DFT results

Ga2SSe2 (No. 109), Va_Se^0 center, 30-site supercell, all Δμ = 0 relative to the elemental phases | PET-MAD-S 1.6 (machine-learned potential) | formation energy 2.20 eV
Ti5Se8 (No. 12), Va_Se^0 center (site 1 of 3), supercell of 26 atoms, under selenium-rich conditions | PBEsol | formation energy 3.39 eV
MgCd2ZnO4 (No. 10), Cd_Mg^0 center, 32-site supercell, all Δμ = 0 relative to the elemental phases | HSE06 (remark: doubtful: it includes the strain energy of another functional's geometry) | formation energy 3.64 eV
ordered InAs0.75Sb0.25 (No. 121), As_Sb^0 center, 32-site supercell, all Δμ = 0 relative to the elemental phases | MACE-MPA-0 (machine-learned potential) | formation energy -0.29 eV
Ti6IrGe2 (No. 189), Va_Ti^0 center (13-fold site), 27-site supercell, all Δμ = 0 relative to the elemental phases | PBEsol | formation energy 3.00 eV
MgCd5S2Te4 (No. 1), H_i^0 center, 24-site supercell, all Δμ = 0 relative to the elemental phases | PET-MAD-S 1.6 (machine-learned potential) | formation energy 1.38 eV
Sn2PtS2Se4 (P3m1), neutral S vacancy (next to 3 Sn), 36-atom cell, from the pure elements | rVV10 | formation energy 1.33 eV
Ti2RuRh (Fm-3m), neutral Ru vacancy, 32-atom cell, from the pure elements | r2SCAN+rVV10 | formation energy 1.99 eV
HfZrS3Te (No. 10), Hf_i^0 center, 24-site supercell, all Δμ = 0 relative to the elemental phases | optB88-vdW (remark: doubtful: it includes the strain energy of another functional's geometry) | formation energy -1.28 eV
Ca5Ge3 (No. 140), Va_Ca^0 center (5-fold site), supercell of 32 atoms, under germanium-rich conditions | LDA (remark: doubtful: it includes the strain energy of another functional's geometry) | formation energy 1.45 eV
Mo2S2SeTe (No. 187), Te_S^0 center (site 1 of 2), 36-site supercell, all Δμ = 0 relative to the elemental phases | HSE06+D3(BJ) (remark: doubtful: it includes the strain energy of another functional's geometry) | formation energy 0.73 eV
SrY2Te4 (No. 10), Va_Y^0 center (site 1 of 2), 28-site supercell, all Δμ = 0 relative to the elemental phases | PBEsol | formation energy 5.93 eV